Computed values

We ran r2SCAN on HfPtPdCu (I-4m2) (+0.8% biaxial strain parallel to (001)) and found that its softest optical mode frequency at q = 0 (negative if unstable) is 121.2 cm^-1. We ran MACE-MPA-0 (machine-learned potential) on ordered Ga0.5Al1.5NAs (Cm) (remark: doubtful: it relaxed to a cell whose proportions differ from the given one's by over 8%) and found that its softest optical mode frequency at q = 0 (negative if unstable) is 67.17 cm^-1. When Li2ZnSi (F-43m) is calculated with PET-OMAD-S (machine-learned potential), the softest optical mode frequency at q = 0 (negative if unstable) is 217.4 cm^-1. We ran rVV10 on MgSiS3 (R-3) and found that its softest optical mode frequency at q = 0 (negative if unstable) is 144.2 cm^-1. When ordered In0.8Al0.2P0.8As0.2 (Imm2) is calculated with SevenNet-l3i5 (machine-learned potential), the softest optical mode frequency at q = 0 (negative if unstable) is 54.86 cm^-1. When Ta2VSiC4 (P3m1) is calculated with PBEsol, the softest optical mode frequency at q = 0 (negative if unstable) is 68.33 cm^-1. We ran vdW-DF-C09 on HfZrSnSe6 (P312) and found that its softest optical mode frequency at q = 0 (negative if unstable) is 36.12 cm^-1. When ordered HfSi0.5Ge0.5O4 (C222) is calculated with r2SCAN, the softest optical mode frequency at q = 0 (negative if unstable) is 98.87 cm^-1, the orientationally averaged electronic relative permittivity εr,∞ is 3.779 and the directionally averaged long-wavelength refractive index is 1.944. We ran PBEsol on BeZnTe2 (Pmc21) and found that its softest optical mode frequency at q = 0 (negative if unstable) is 46.17 cm^-1, its orientationally averaged electronic relative permittivity εr,∞ is 8.151, its direction-averaged lattice contribution to the thermal conductivity at room temperature is 17.76 W m⁻¹ K⁻¹, its average lattice thermal conductivity of the isotopically pure crystal at room temperature is 18.93 W m⁻¹ K⁻¹ and its directionally averaged long-wavelength refractive index is 2.855. We ran PET-OMat-S (machine-learned potential) on YNi4Ga (Cmmm) (in the unit cell of YNi4Si) and found that its softest optical mode frequency at q = 0 (negative if unstable) is 110.7 cm^-1. We ran PBEsol on In3Ga2As5 (R3m) (+3% biaxial strain in the (0001) plane, other dimensions held) and found that its softest optical mode frequency at q = 0 (negative if unstable) is 33.57 cm^-1. We ran r2SCAN on chalcopyrite magnesium silicon diphosphide (at a pressure of 1 GPa) and found that its softest optical mode frequency at q = 0 (negative if unstable) is 131.0 cm^-1, its direction-averaged lattice contribution to the thermal conductivity at room temperature is 26.63 W m⁻¹ K⁻¹, its κph(300 K) perpendicular to the c axis is 26.80 W m⁻¹ K⁻¹, its lattice thermal conductivity parallel to c (300 K) is 26.29 W m⁻¹ K⁻¹ and its average lattice thermal conductivity of the isotopically pure crystal at room temperature is 27.28 W m⁻¹ K⁻¹. When ZrTiCo2Cu2In2 (P-4m2) (+1.6% biaxial strain in the (110) plane) is calculated with r2SCAN, the softest optical mode frequency at q = 0 (negative if unstable) is 65.39 cm^-1. We ran AM05+SOC on RuAl2 (I4/mmm) (+2.25% axial strain in the [001] direction) and found that its softest optical mode frequency at q = 0 (negative if unstable) is 246.9 cm^-1. We ran SevenNet-0 (machine-learned potential) on Al4BSb5 (R3m) and found that its softest optical mode frequency at q = 0 (negative if unstable) is 31.03 cm^-1. We ran PBEsol on FrKI2 (R-3m) (-1.5% biaxial strain in the (0001) plane) and found that its softest optical mode frequency at q = 0 (negative if unstable) is 46.09 cm^-1, its orientationally averaged electronic relative permittivity εr,∞ is 3.020, its directionally averaged long-wavelength refractive index is 1.738 and its Δn (ne − no) is 0.023. When HfNbNiSi3 (Amm2) is calculated with r2SCAN, the softest optical mode frequency at q = 0 (negative if unstable) is 125.6 cm^-1. When TiGeAs (P4/nmm) is calculated with MACE-MPA-0 (machine-learned potential), the softest optical mode frequency at q = 0 (negative if unstable) is 115.0 cm^-1. When Cu2ZnGeTe4 (I-42m) (uniaxial ε_[110] = -4.5%, ε⊥ = 0) is calculated with PBEsol, the softest optical mode frequency at q = 0 (negative if unstable) is 45.43 cm^-1. When 3R-tantalum disulphide (-2% axial strain in the [0001] direction) is calculated with HSE06+D3(BJ), the softest optical mode frequency at q = 0 (negative if unstable) is 251.2 cm^-1. When LiSc2TaO6 (R3) (+1.5% biaxial strain parallel to (0001)) is calculated with r2SCAN, the softest optical mode frequency at q = 0 (negative if unstable) is 157.6 cm^-1. We ran HISS on SbSO (I4/mmm) (+1% uniaxial strain along [110]) and found that its softest optical mode frequency at q = 0 (negative if unstable) is -150.8 cm^-1. When Ge2Si2C (R3m) (under biaxial strain of +2.4% in the (0001) plane, other dimensions fixed) is calculated with r2SCAN, the softest optical mode frequency at q = 0 (negative if unstable) is 57.61 cm^-1. When CaNi2SiAs (I4mm) is calculated with HSE06, the softest optical mode frequency at q = 0 (negative if unstable) is 98.28 cm^-1. We ran PBEsol on KLi2BP2 (I4/mmm) and found that its softest optical mode frequency at q = 0 (negative if unstable) is 78.55 cm^-1, its orientationally averaged electronic relative permittivity εr,∞ is 5.963 and its directionally averaged long-wavelength refractive index is 2.442. We ran PET-OMAD-S+D3(BJ) (machine-learned potential) on K2CdGeS4 (C2) (on the lattice of K2CdSnS4) and found that its softest optical mode frequency at q = 0 (negative if unstable) is 48.70 cm^-1. We ran PBEsol on Sr2Zn2OSe2F2 (I4/mmm) (on the lattice of Ba2Zn2OSe2F2) and found that its softest optical mode frequency at q = 0 (negative if unstable) is -37.47 cm^-1, its orientationally averaged electronic relative permittivity εr,∞ is 5.310, its directionally averaged long-wavelength refractive index is 2.304 and its Δn (ne − no) is -0.278. When ordered Ga0.25Al0.75As0.5Sb0.5 (P3m1) (shear strain of +2.25% between the [0001] and [11-20] directions) is calculated with PBEsol, the softest optical mode frequency at q = 0 (negative if unstable) is 40.38 cm^-1. We ran PET-MAD-S 1.6 (machine-learned potential) on Li2MgCdBiSb (Pmm2) (shear strain of +1.8% between the [001] and [100] directions) and found that its softest optical mode frequency at q = 0 (negative if unstable) is 54.04 cm^-1. We ran PET-MAD-S 1.6 (machine-learned potential) on ScZr2Al (I4/mmm) and found that its softest optical mode frequency at q = 0 (negative if unstable) is 82.84 cm^-1. When Zn5CdS2Se4 (P1) is calculated with r2SCAN, the softest optical mode frequency at q = 0 (negative if unstable) is 52.49 cm^-1. We ran PBEsol on Mg2ZnO3 (Cc) (+2.4% biaxial strain in the (001) plane) and found that its softest optical mode frequency at q = 0 (negative if unstable) is 119.8 cm^-1, its orientationally averaged electronic relative permittivity εr,∞ is 3.588 and its directionally averaged long-wavelength refractive index is 1.894.